First-principles data

Calculations on tetragonal Ga₂SeSi in I4̄2d, #122 (under biaxial strain of +0.5% in the (100) plane) with r2SCAN yield a strain energy E_s of 0.359 meV/atom and a mean biaxial stress (tension positive) of 0.493 GPa.
With PET-MAD-S 1.6 (machine-learned potential), we obtain for tetragonal Pd₂Ti in I4/mmm, #139 (uniaxial strain ε = -2% along [001]) a strain energy E_s of 2.956 meV/atom and a uniaxial stress (tension positive) of -3.183 GPa.
Calculations on Mg3BN3 in P63/mmc (+1% biaxial strain in the (11-20) plane, other dimensions held) with PBEsol yield a strain energy E_s of 1.779 meV/atom and a mean biaxial stress (tension positive) of 2.417 GPa.
With rVV10, we obtain for rhombohedral ordered BiSbS₁.₅Te₁.₅ in R3̄m, #166 (shear strain of +2.25% between the [11̄00] and [0001] directions) a strain energy E_s of 1.165 meV/atom and a shearing stress of 0.559 GPa.
With PBEsol, we obtain for rocksalt BaO in Fm3̄m, #225 (biaxially strained by +2.4% in the (001) plane, cell otherwise fixed) a strain energy E_s of 12.45 meV/atom and a mean biaxial stress (tension positive) of 3.738 GPa.
With PET-OMAD-S (machine-learned potential), we obtain for rhombohedral ordered GaP₀.₂As₀.₂Sb₀.₆ in R3m, #160 (under biaxial strain of +1.6% in the (101̄0) plane) a strain energy E_s of 4.325 meV/atom and a mean biaxial stress (tension positive) of 1.682 GPa.
With PET-MAD-S 1.6+D3(BJ) (machine-learned potential), we obtain for trigonal ordered In₀.₂₅Ga₀.₇₅Se₀.₈₇₅S₀.₁₂₅ in P3m1, #156 (under biaxial strain of -0.5% in the (0001) plane) a strain energy E_s of 0.447 meV/atom and a mean biaxial stress (tension positive) of -0.553 GPa.
With non-SCC DFTB (tight binding), we obtain for orthorhombic O₂Si in C222₁, #20 (uniaxial strain ε = +4.5% along [001]) (remark: doubtful: the cell's symmetry or starting geometry may have kept it from a lower structure) a strain energy E_s of 3.983 meV/atom and a uniaxial stress (tension positive) of -0.827 GPa.